Computed values

## magnesium metasilicate [P2$_{1}$/c], (100) biaxial strain, ε = +2%
r2SCAN meta-GGA results
hole effective mass (harmonic mean over directions): 5.800 m0
E$_{strained}$ − E$_{unstrained}$: 4.537 meV atom⁻¹
half-trace of the in-plane stress tensor (compression negative): 3.210 GPa

## YTi$_{2}$Ir$_{2}$ intermetallic [I4/mmm]
PET-OMat-S (machine-learned potential) results
Voigt–Reuss–Hill shear modulus: 36.97 GPa
Hill-averaged Young's modulus: 102.2 GPa
C$_{11}$: 182.3 GPa
C$_{12}$: 120.1 GPa
C$_{13}$: 121.7 GPa
C$_{33}$: 209.0 GPa

## Y2SSe2 [R3m]
SevenNet-l3i5+D3(BJ) (machine-learned potential) results
Voigt–Reuss–Hill shear modulus: 16.80 GPa
Hill-averaged Young's modulus: 44.29 GPa
C$_{11}$: 91.84 GPa
C$_{12}$: 30.55 GPa
C$_{13}$: 23.82 GPa
C$_{33}$: 47.41 GPa

## nitrogen [P$\bar{1}$], 3 GPa
HSE06+BSE results
binding energy of the first direct exciton: 4.664 eV
lowest bright exciton energy: 7.436 eV
index of refraction at 589 nm (excitons included): 1.529
lab value: N2 (solid) at ambient pressure: refractive index = 1.22 (4 K)

## Al$_{4}$InN$_{2}$P$_{3}$ [R3m], +2% equibiaxial strain in (0001), other strain components zero
optPBE-vdW results
computed E$_{g}$: 0.0 eV

## zirconium gallium silicide Zr$_{6}$GaSi [P$\bar{6}$m2]
GGA-PBEsol results
electronic density of states near the Fermi level (within about 0.2 eV): 0.638 states/eV per atom

## Sn4Zn2S3Se3 [C2/m], at 6 GPa
PET-OMAD-S (machine-learned potential) results
atomic volume: 20 Å³/atom

## cadmium hexafluorozirconate [P$\bar{3}$1c], (0001) biaxial strain, ε = -0.5%
TM results
computed E$_{g}$: 6.0 eV